compound; system; method; remark; result
cubic CeO₂; substitutional Sc on the Ce site (Sc_Ce), net magnetization 2 μB (q = +1), 1 μB (q = 0); DD-r2SCAN; "the same atoms are lower as another defect; such values missed their lab check"; "vertical transition energy for radiative electron capture, initial charge state +1 1.45 eV; vertical excitation energy from the VBM to the defect level, initial charge state +1 2.15 eV"
AlN; substitutional Hf on the Al site complexed with substitutional Ti on the Al site (Hf_Al–Ti_Al), charge +1, spin 1/2, about Cs symmetry, nucleus: Al with 4 N at 1.86 to 1.89 Å, 3.24 Å from the atom with the most spin, mean of 2 alike; r2SCAN on HSE06 geometries; -; "²⁷Al C_Q -3.16 MHz; Voronoi atomic spin population ρ 0.005 electrons"
amorphous Al₂O₃ film on amorphous SiO₂; "O vacancy (charge -2; 5.2 Å into the amorphous Al2O3 from the interface; nearest its centre are Al at 1.6 Å, Al at 1.8 Å and Al at 2.2 Å) in a stack"; PBEsol on HSE06 geometries; "atoms' shifts narrowly missed their lab check; one small model of the interface"; "defect-induced initial-state Al 2p CLS of a single atom at 1.6 Å from the centre of the defect -1.68 eV; defect-induced initial-state Al 2p CLS of a single atom at 1.8 Å from the centre of the defect -1.21 eV; defect-induced initial-state Al 2p CLS of a single atom at 2.2 Å from the centre of the defect -0.48 eV; defect-induced initial-state Al 2p CLS of a single atom at 2.3 Å from the centre of the defect -0.85 eV; defect-induced initial-state O 1s CLS of a single atom at 2.4 Å from the centre of the defect -0.61 eV; defect-induced initial-state O 1s CLS of a single atom at 2.6 Å from the centre of the defect -0.54 eV"
adsorbate-free Mo(110); Co atom (bonded to 3 C and N, and to 3 Mo of the surface) of intact adsorbed Co(CO)3(NO), at a coverage of 0.89/nm²; RPBE ΔSCF on r2SCAN+rVV10 geometries; "its lab check passed, but had no case like this; its calibration, in a metal, may not carry over; less sure for a transition metal in a compound"; BE(Co 2p3/2) relative to the Fermi edge with single-line experimental calibration 779.26 eV
hafnon (HfO₄Si); Pdᵢ diffusion, path: the lowest for long-range travel along one line, charge +2; PBEsol; not checked against measurements; "E_m 0.84 eV; activation volume for migration (positive when the barrier increases with pressure) 0.1 Å3; strain derivative of the migration barrier for biaxial strain in the (001) plane (tensile positive) -31 meV/%; change in migration barrier per unit tensile strain, uniaxial stress along [100] -15 meV/%"
m-HfO₂; W interstitial (Wᵢ), charge +4, atom: W with 7 O at 1.96 to 2.30 Å and 1 Hf at 2.51 Å, part of the defect; r²SCAN; the ground state's spin is unsure; ground-state q_Bader(W) 2.27 e
CH₃CHCH₂ adsorbed on Al/Cu-terminated θ-CuAl₂ (101) slab; -; rev-vdW-DF2; -; "nearest surface Al distance from adsorbate C 2.02 Å; d_max(C-H) within the adsorbate 1.11 Å; intramolecular C–C bond length of the adsorbed species 1.53 Å"
V-O bond breaking by H₂O₂(aq), without O-O scission, in V₂O₅ modeled as a VO(OH)₂-OVO(OH)₂ cluster; 3 extra explicit H2O, [etchant] = 1 M, incoming ligand coordinates to the metal first; B3LYP-D4/C-PCM; "this method missed its lab check; the metal has fewer neighbors than in many solids, so may react far more easily than its film; the metal may hold too few waters; ωB97M-V's barriers on metals are below measured ones; forms with a further bridge, which can be much lower, were left out"; increase in Gibbs energy at 25 °C across the pair of points setting the barrier in ωB97M-V 26.6 kJ/mol
otherwise H-covered diamond(111); reaction SiH3* → SiH3(g) (desorption of a radical) at a surface C atom, a neighbouring C bears H, 0.88 nm² cell; rev-vdW-DF2//r2SCAN+rVV10; not checked against measurements; calculated desorption energy 3.13 eV
Cu substituting for one Ti atom 4.2 Å below the (100) surface of TiN; -; rev-vdW-DF2; this method missed its lab check on pure metals; E_sub (Cu replacing Ti, solid Cu and Ti as references) 4.77 eV
a-InGaO (In:Ga = 1:5); "Ga atom (bonded to 4 O; 2.85 Å from the defect) at interstitial H (charge -1; as H on metal; nearest metals Ga at 1.5 Å, Ga at 2.7 Å, Ga at 2.8 Å, Ga at 2.9 Å and Ga at 3.1 Å)"; r²SCAN; "not checked against measurements; a learned potential made the glass; usually not the lowest form at this charge; without the cell's charged background, about 0.2 eV higher per unit of positive charge; with the core hole its sign may differ"; "initial-state ΔBE(Ga 1s) vs. the Ga mean in the defect-free film 0.23 eV; Ga 1s BE shift (initial state only, same atom, defective minus pristine) -0.12 eV"
biaxially strained (−1.5%) clean Si(001)-(2×1); neutral Te atom on Si's site, in-plane supercell area 2.29 nm²; RPBE//r2SCAN+rVV10; "r2SCAN+rVV10 missed its lab check; its electronic state is in doubt; may include the trapping of the dopant's carrier"; "fourth-layer segregation energy between the dimer rows, referenced to the ninth layer, negative if favourable -0.50 eV; energy of the atom in the sixth layer relative to the ninth layer -0.19 eV"
a-InZnO (In:Zn = 1:1); "O atom (neighbours Zn at 2.05 Å (which has 4 O), In at 2.11 Å (4 O), Zn at 2.14 Å (5 O), Zn at 2.14 Å (5 O); 2.36 Å from the defect) at an O vacancy with one H 4.6 Å away (charge -1; as H on metal; the missing O was bonded to 3 In and 1 Zn; the metals nearest to the vacant site are In at 1.7 Å, In at 2.3 Å, In at 2.5 Å, In at 2.5 Å and Zn at 3.5 Å)"; LAK ΔSCF on r2SCAN geometries; "not checked against measurements; a learned potential made the glass; it may ionize in a larger cell; metals trap two of the electrons, and in HSE06 such forms are almost never as stable as charge +1; without the cell's charged background, about 0.2 eV higher per unit of positive charge"; oxygen 1s core-level binding energy minus its mean value in the film without defects -1.50 eV
clean In₀.₅Ga₀.₅As(110) with adsorbed Mo(CO)₆; 0.69 intact molecules per nm²; r2SCAN+rVV10; "this method missed its lab check; the alloy is an ordered stand-in"; adsorption energy (negative if bound) -0.58 eV
a Si dangling bond (backed by three C) with B in place of the Si near the interface of SiO2 on the polar faces of 4H-SiC (model 3); 0.7 Å into the 4H-SiC from interface 1, the Si face, (0001), of 4H-SiC against SiO2; HSE06; "one site in one model; not checked against measurements"; passivation reaction energy (negative if exothermic) exchanging atoms with α-rhombohedral B and Si (Fermi level at mid-gap of 4H-SiC) -0.41 eV
MgZnO2 (Pmc21) with Si on 3.12% of the Mg sites (6.6×10²⁰ cm⁻³); ordered alloy, periodic array of neutral dopants, at the undoped r2SCAN lattice, no spin-orbit coupling; r²SCAN; not checked against measurements; Fermi level relative to the conduction band minimum of the undoped host at the same electron concentration with a jellium background 1.101 eV